Calculated properties

When TiTa₃Si₂ in Fmm2, No. 42 is calculated with GGA-PBEsol, the bulk modulus is 209 GPa.

We ran GGA-PBEsol on Cu2InBSe4 in I-4 and found that its bulk modulus is 78 GPa.

When SrH₂CaO₂BrCl in Cm, No. 8 is calculated with GGA-PBEsol, the bulk modulus is 31 GPa.

We ran HSE06 hybrid DFT on La₂AuGe in Amm2, No. 38 and found that its bulk modulus is 65 GPa.

When barium aluminum niobate (Ba₂AlNbO₆) in Fm3̄m, No. 225 is calculated with GGA-PBEsol, the bulk modulus is 173 GPa.

We ran r2SCAN meta-GGA on VAg₄ in C2/m, No. 12 and found that its bulk modulus is 104 GPa.

When TaWNi in Ima2, No. 46 is calculated with GGA-PBEsol, the bulk modulus is 272 GPa.

When PbMgC2O6 in R-3 is calculated with HISS, the bulk modulus is 92 GPa.

When PbCaF₄ in I4₁/amd, No. 141 is calculated with GGA-PBEsol, the bulk modulus is 80 GPa.

We ran MACE-MPA-0 (machine-learned potential) on BaPt₂Ni in R3̄m, No. 166 and found that its bulk modulus is 75 GPa.

We ran Stillinger-Weber (force field) on Cd₅S₂Te₃ in Imm2, No. 44 and found that its bulk modulus is 49 GPa.

When InAl₂P₃ in Pmn2₁, No. 31 is calculated with r2SCAN meta-GGA, the bulk modulus is 83 GPa.

When V3CrMo in Cmcm is calculated with PET-OMat-S (machine-learned potential), the bulk modulus is 202 GPa.

We ran GGA-PBEsol on LiAgSc2S4 in I-4 and found that its bulk modulus is 48 GPa.

We ran PET-OMat-S (machine-learned potential) on Sc2SnP in Cmcm and found that its bulk modulus is 80 GPa.

We ran r2SCAN meta-GGA on Ba₂Sc₂O₅ in C2/m, No. 12 and found that its bulk modulus is 87 GPa.

We ran HSE06 hybrid DFT on ScAg2Zn3 in P6/mmm and found that its bulk modulus is 90 GPa.

When TiSn₂S₆ in C2/m, No. 12 is calculated with rVV10, the bulk modulus is 36 GPa.

When Ta₄WRu in P4/mmm, No. 123 is calculated with GGA-PBEsol, the bulk modulus is 249 GPa.

When In2Te5 in I4/m is calculated with PET-OMAD-S+D3(BJ) (machine-learned potential), the bulk modulus is 30 GPa.

We ran HISS on Li2Ga2S3Se in C2 and found that its bulk modulus is 49 GPa.

We ran GGA-PBEsol on MgCdZn2Se4 in P-42m and found that its bulk modulus is 57 GPa.

When KCaSb in P63/mmc is calculated with PET-OMAD-S (machine-learned potential), the bulk modulus is 29 GPa.

We ran rVV10 on Bi₂STeSe in P2/m, No. 10 and found that its bulk modulus is 36 GPa.

We ran GGA-PBEsol on CuHg2As2O8 in P-1 and found that its bulk modulus is 37 GPa.

When TiCoAl in I4mm, No. 107 is calculated with HISS, the bulk modulus is 166 GPa.

We ran GGA-PBEsol on Zr₈As₃P in I4mm, No. 107 and found that its bulk modulus is 138 GPa.

When Ti₃TaN in Pm3̄m, No. 221 is calculated with GGA-PBEsol, the bulk modulus is 193 GPa.

When Li₃H₃I₂ClBr₃ in Cm, No. 8 is calculated with GGA-PBEsol, the bulk modulus is 11 GPa.

We ran DFT-LDA on Ba₂SrCa₃As₆ in R32, No. 155 and found that its bulk modulus is 48 GPa.

When Mn4TlAl in Cmmm is calculated with GGA-PBEsol, the bulk modulus is 188 GPa.

When Ba2Mn4PbGe3 in Amm2 is calculated with GGA-PBEsol, the bulk modulus is 56 GPa.